Computed values

HSE06 on r2SCAN geometries run on monoclinic HfO2(-111) with a hydroxylated surface of 2.3 μ1-OH and 2.3 bridging OH per nm², in which 3.1 OH per nm² were replaced by F, recoil ejection of HfF from the surface, whole HfF group kicked away from the surface along its normal, ligands shared with neighbours included, 6 Hf-O and 1 F-Hf surface bonds, Hf 2.66 Å below the topmost atom, 1.31 nm² slab cell at 0 K (remark: not checked against measurements) finished: unrelaxed removal energy of neutral HfF (all atoms fixed) = 21.04 eV
PBEsol on r2SCAN geometries run on Si(100)-(2×1) with F-saturated dimers (1 F on each dimer Si), recoil ejection of Si from the surface, surface-normal outward recoil, Si with 4 Si-Si bonds to the surface, 2.71 Å below the topmost atom, lateral cell 1.18 nm², 0 K (remark: the same calculation in r2SCAN missed its lab check on differences between elements' cohesive energies) finished: frozen-geometry removal energy E_rem of neutral Si = 9.06 eV